Calculated properties

r2SCAN run on SiGe (F-43m) with Sb on 1.56% of the Si sites (3.7×10²⁰ cm⁻³), ordered alloy, periodic array of neutral dopants, at the undoped r2SCAN lattice, no spin-orbit coupling (remark: the same calculation in HSE06 missed its lab check) finished: optical mass m_opt of the unperturbed host bands filled to the same electron concentration = 0.333 m_e, unscreened plasma energy of the undoped host in the rigid-band approximation at the same electron concentration = 1.23 eV
HSE06 on r2SCAN geometries run on 3C-SiC (F-43m) containing 3.0×10²¹ cm⁻³ of substitutional Te_Si (6.25% of the Si sublattice), periodic array of neutral dopants, at the undoped r2SCAN lattice, no spin-orbit coupling (remark: this method missed its lab check) finished: optical mass m_opt of the unperturbed host bands filled to the same electron concentration = 0.452 m_e, unscreened plasma energy of the undoped host in the rigid-band approximation at the same electron concentration = 4.29 eV
HSE06 on r2SCAN geometries run on 3C-SiC (F-43m) containing 1.5×10²¹ cm⁻³ of substitutional Ga_Si (3.12% of the Si sublattice), periodic array of neutral dopants, at the undoped r2SCAN lattice, no spin-orbit coupling (remark: this method missed its lab check) finished: optical effective mass m*_opt (undoped host, rigid bands, same hole concentration) = 0.686 m_e, unscreened Drude plasma frequency of the pure host with equivalent rigid-band hole doping = 1.74 eV
r2SCAN run on Ga-doped Si3Ge (P-4m2, 1.04% of Si sites substituted, 3.8×10²⁰ cm⁻³), ordered alloy, periodic array of neutral dopants, site beside 2 Si and 2 Ge, at the undoped r2SCAN lattice, site symmetry mm2, no spin-orbit coupling (remark: the same calculation in HSE06 missed its lab check; another form is close in energy, and other methods may prefer it) finished: optical effective mass m*_opt (undoped host, rigid bands, same hole concentration) = 0.324 m_e, unscreened Drude plasma frequency of the pure host with equivalent rigid-band hole doping = 1.27 eV
LAK on r2SCAN geometries run on heavily phosphorus-doped 3C-SiC (F-43m) with 1.56% carbon-site substitution (7.6×10²⁰ cm⁻³), periodic array of neutral dopants, at the undoped r2SCAN lattice, no spin-orbit coupling (remark: the same calculation in HSE06 missed its lab check) finished: optical mass m_opt of the unperturbed host bands filled to the same electron concentration = 0.352 m_e, unscreened plasma energy of the undoped host in the rigid-band approximation at the same electron concentration = 1.72 eV
LAK on r2SCAN geometries run on P-substituted 4H-SiC (P63mc, dopant concentration 7.6×10²⁰ cm⁻³, 1.56% of Si positions), periodic array of neutral dopants, site beside 4 C (quasi-cubic), at the undoped r2SCAN lattice, site symmetry 3m, no spin-orbit coupling (remark: the same calculation in HSE06 missed its lab check; another form is close in energy, and other methods may prefer it) finished: optical mass m_opt of the unperturbed host bands filled to the same electron concentration = 0.433 m_e, unscreened plasma energy of the undoped host in the rigid-band approximation at the same electron concentration = 1.55 eV
LAK on r2SCAN geometries run on F-43m SiGe with [P_Si] = 1.5×10²¹ cm⁻³ (6.25% of Si sites), ordered alloy, periodic array of neutral dopants, at the undoped r2SCAN lattice, no spin-orbit coupling (remark: the same calculation in HSE06 missed its lab check) finished: optical mass m_opt of the unperturbed host bands filled to the same electron concentration = 0.406 m_e, unscreened plasma energy of the undoped host in the rigid-band approximation at the same electron concentration = 2.23 eV
HSE06 on r2SCAN geometries run on 3C-SiC (F-43m) containing 1.5×10²¹ cm⁻³ of substitutional As_C (3.12% of the C sublattice), periodic array of neutral dopants, at the undoped r2SCAN lattice, no spin-orbit coupling (remark: this method missed its lab check) finished: optical mass m_opt of the unperturbed host bands filled to the same electron concentration = 0.362 m_e, unscreened plasma energy of the undoped host in the rigid-band approximation at the same electron concentration = 2.40 eV
TASK on r2SCAN geometries run on Bi-doped SiGe (F-43m, 8.7×10²⁰ cm⁻³, 3.7% of Si sites substituted), ordered alloy, periodic array of neutral dopants, at the undoped r2SCAN lattice, no spin-orbit coupling (remark: the same calculation in HSE06 missed its lab check) finished: optical mass m_opt of the unperturbed host bands filled to the same electron concentration = 0.362 m_e, unscreened plasma energy of the undoped host in the rigid-band approximation at the same electron concentration = 1.82 eV
r2SCAN run on heavily tellurium-doped 3C-SiC (F-43m) with 0.926% carbon-site substitution (4.5×10²⁰ cm⁻³), periodic array of neutral dopants, at the undoped r2SCAN lattice, no spin-orbit coupling (remark: the same calculation in HSE06 missed its lab check) finished: optical mass m_opt of the unperturbed host bands filled to the same electron concentration = 0.350 m_e, unscreened plasma energy of the undoped host in the rigid-band approximation at the same electron concentration = 1.88 eV
r2SCAN run on Sb-doped Si3Ge (P-4m2, 0.694% of Si sites substituted, 2.5×10²⁰ cm⁻³), ordered alloy, periodic array of neutral dopants, site beside 2 Si and 2 Ge, at the undoped r2SCAN lattice, site symmetry mm2, no spin-orbit coupling (remark: the same calculation in HSE06 missed its lab check; another form is close in energy, and other methods may prefer it) finished: optical mass m_opt of the unperturbed host bands filled to the same electron concentration = 0.435 m_e, unscreened plasma energy of the undoped host in the rigid-band approximation at the same electron concentration = 0.892 eV
r2SCAN on r2SCAN+rVV10 geometries run on 2H-WS2 (P63/mmc) with P on 6.25% of the S sites (2.3×10²¹ cm⁻³), bulk layered crystal, periodic array of neutral dopants, at the undoped r2SCAN+rVV10 lattice, no spin-orbit coupling (remark: the same calculation in HSE06 missed its lab check) finished: optical effective mass m*_opt (undoped host, rigid bands, same hole concentration) = 0.852 m_e, unscreened Drude plasma frequency of the pure host with equivalent rigid-band hole doping = 1.93 eV
HSE06 on r2SCAN geometries run on P-4m2 phase of Si3Ge with 1.5×10²¹ phosphorus atoms per cubic centimeter filling 12.5% of the germanium lattice positions, ordered alloy, periodic array of neutral dopants, at the undoped r2SCAN lattice, no spin-orbit coupling (remark: this method missed its lab check) finished: optical mass m_opt of the unperturbed host bands filled to the same electron concentration = 0.446 m_e, unscreened plasma energy of the undoped host in the rigid-band approximation at the same electron concentration = 2.16 eV
r2SCAN run on Bi-doped SiGe (F-43m, 3.7×10²⁰ cm⁻³, 1.56% of Ge sites substituted), ordered alloy, periodic array of neutral dopants, at the undoped r2SCAN lattice, no spin-orbit coupling (remark: the same calculation in HSE06 missed its lab check) finished: optical mass m_opt of the unperturbed host bands filled to the same electron concentration = 0.333 m_e, unscreened plasma energy of the undoped host in the rigid-band approximation at the same electron concentration = 1.23 eV
HSE06 on r2SCAN+rVV10 geometries run on 2H-WS2 (P63/mmc) with Br on 6.25% of the S sites (2.3×10²¹ cm⁻³), bulk layered crystal, periodic array of neutral dopants, at the undoped r2SCAN+rVV10 lattice, no spin-orbit coupling (remark: this method missed its lab check) finished: optical mass m_opt of the unperturbed host bands filled to the same electron concentration = 0.595 m_e, unscreened plasma energy of the undoped host in the rigid-band approximation at the same electron concentration = 2.31 eV
LAK on r2SCAN geometries run on 4H-SiC (P63mc) with As on 2.78% of the Si sites (1.3×10²¹ cm⁻³), periodic array of neutral dopants, site beside 4 C (quasi-cubic), at the undoped r2SCAN lattice, site symmetry 3m, no spin-orbit coupling (remark: the same calculation in HSE06 missed its lab check; another form is close in energy, and other methods may prefer it) finished: optical mass m_opt of the unperturbed host bands filled to the same electron concentration = 0.456 m_e, unscreened plasma energy of the undoped host in the rigid-band approximation at the same electron concentration = 2.02 eV